## reaction in water of the HF$_2$⁻ anion with the silicon nitride model compound Si(NH$_2$)$_2$(OH)-NHSiH$_3$ to break the Si–N bond, 1 M etchant, 2 more waters treated explicitly, associative channel
PBE0-D3(BJ)/SMD//B3LYP-D4 results
remark: this method missed its lab check
free energy of adduct intermediate IM3 with respect to the isolated reactants at 25 °C: 36.6 kJ mol⁻¹
TS4 free energy referenced to the infinitely separated reactants (Si–N bond rupture and H transfer, 25 °C): 48.3 kJ mol⁻¹
Gibbs free energy change from the separated reactants to the product complex at 25 °C: -38.2 kJ mol⁻¹

## Si$_3$N$_4$ with an overlayer of SiO$_2$, N atom (bonded to 1 H at 1.01 Å and 2 Si at 1.71 to 1.75 Å; 5.1 Å from the defect's centre; 2.9 Å into the amorphous Si3N4 from the other interface) at an N vacancy (charge -1; 5.8 Å into the amorphous Si3N4 from the interface) in a stack
HSE06 results
remark: one small model of the interface; a lower structure may be missing
q$_{IAO}$(N) in the ground state: -1.03 e

## O_i defect in amorphous Ga-Zn oxide, cation ratio Ga:Zn = 5:1, at a site where it rests at charge 0 as a peroxide ion, with O bonded to Ga at 1.90 Å, Ga at 2.23 Å, Zn at 2.36 Å, and O bonded to Ga at 1.96 Å, Ga at 2.08 Å
HSE06 (relaxed in HSE06) results
remark: a learned potential made the glass; not checked against measurements, and a related check on crystals missed; one site in one model; a lower form exists
(2-/1-) thermodynamic transition level below the conduction band edge: 2.19 eV
(2-/0) thermodynamic transition level above the valence band edge: 1.83 eV
(2-/1-) thermodynamic transition level above the valence band edge: 1.47 eV

## bare (110) face of Mo, one impact of a neutral 75 eV Ar atom, incidence: normal, aim offset: 0.1 Å from the highest Mo, impact parameters: 0.10 Å (Mo, top) and 1.47 Å (Mo, 2.1 Å below top), slab: 0 K, depth origin: highest host atom (negative = above)
r2SCAN molecular dynamics results
remark: one trajectory, not a mean
kinetic energy of the substrate at t = 22.6 fs: 53.15 eV
kinetic energy of the substrate at t = 30.3 fs: 45.77 eV
kinetic energy of the substrate at t = 37.5 fs: 40.12 eV
kinetic energy of the substrate at t = 44.8 fs: 42.95 eV
kinetic energy of the substrate at t = 52.1 fs: 36.51 eV
kinetic energy of the substrate at t = 95.5 fs: 22.44 eV